Calculated properties

compound & case & theory & remark & binding energy to a neighbouring Pd vacancy (positive if they attract) [eV] \\
\hline
Re substituting for Pd in amorphous Pd80Si20 & site-averaged & RPBE on r2SCAN geometries & not checked against measurements; a learned potential made the glass; some hops differ from the host atom's; only 1 site gave a value; sites were chosen for an easy hop of the host's atom & -0.30 \\